DFT results

Sb6S4Te5 (C2/m), sheet, 1 layer by MS-B86bl => valence band maximum below the vacuum level 5.21 eV
ZnSb2 (P4_32_12, #96), (100) surface plane, 8.9 Å film by LDA => valence band maximum below the vacuum level 5.04 eV
LaAsS (Pnma), (010) surface, 7.9 Å film by r2SCAN+D3(BJ)-ATM => valence band maximum below the vacuum level 4.40 eV
InZnAsTe (R3m, #160), (11-20) surface plane, 8.6 Å film by r2SCAN+rVV10 => valence band maximum below the vacuum level 5.29 eV
MgAg2GeTe4 (I-42m), (100) surface, 9.5 Å film by r²SCAN => valence band maximum below the vacuum level 5.38 eV
ScTaCo2Bi2 (Pmn21), (100) surface, 8.6 Å film by r²SCAN => valence band maximum below the vacuum level 4.17 eV
SnMgSr (Pnma, #62), (010) surface plane, 9.7 Å film by mBEEF => valence band maximum below the vacuum level 3.22 eV
ordered LaP0.2As0.8 (Immm, #71), (010) surface plane, 9.1 Å film by HSE06 (remark: doubtful: this k-mesh is coarse for a metal) => valence band maximum below the vacuum level 3.88 eV
CaZrO3 (calcium zirconate) (Cmcm, #63), (010) surface plane, 5.2 Å film by r2SCAN+D3(BJ) => valence band maximum below the vacuum level 3.31 eV
TiRb2Cl4Br2 (I4/mmm, #139), (100) surface plane, 3.6 Å film by HISS => valence band maximum below the vacuum level 7.89 eV
ordered In0.4Al0.6P (R3m, #160), (11-20) surface plane, 6.0 Å film by PBEsol => valence band maximum below the vacuum level 5.53 eV
monoclinic AlNbO4 (C2/m), (110) surface, 3.6 Å film by LDA => valence band maximum below the vacuum level 7.61 eV
Rb4SSe (P4/mmm), (101) surface, 9.0 Å film by PBEsol => valence band maximum below the vacuum level 3.04 eV
ordered ZnSe0.5Te0.5 (Cm, #8), (010) surface plane, 4.1 Å film by LDA => valence band maximum below the vacuum level 5.72 eV
Zn3HgSTe3 (P3m1, #156), (11-20) surface plane, 10.6 Å film by HSE12s => valence band maximum below the vacuum level 5.56 eV
Li2KSbSe4 (I-42m, #121), (100) surface plane, 7.0 Å film by PBEsol => valence band maximum below the vacuum level 5.84 eV
AlCa2GeAs (P2_1/m, #11), (010) surface plane, 4.2 Å film by EV93 => valence band maximum below the vacuum level 3.08 eV
YBr3 (R-3), sheet, 4 layers by r2SCAN+D3(BJ) => valence band maximum below the vacuum level 7.75 eV
Bi2Te3 (bismuth telluride), neutral v_Bi (5-fold site) in a sheet, 30-atom cell by r²SCAN => valence band maximum below the vacuum level 4.75 eV
Ga2SeS (Pmn21), sheet, 2 layers by rVV10 => valence band maximum below the vacuum level 5.76 eV
In2Te3 (indium(III) telluride) (R-3c, #167), (10-11) surface plane, 9.2 Å film by WC => valence band maximum below the vacuum level 5.34 eV
Cd3ZnS3Te (Cm), (010) surface, 4.1 Å film by LDA => valence band maximum below the vacuum level 6.21 eV
ThOPo (P4/nmm), sheet, 1 layer by LDA => valence band maximum below the vacuum level 5.30 eV
VCsI3 (P6_3/mmc, #194), (10-10) surface plane, 20.7 Å film by HSE12 (remark: not the ground state) => valence band maximum below the vacuum level 5.62 eV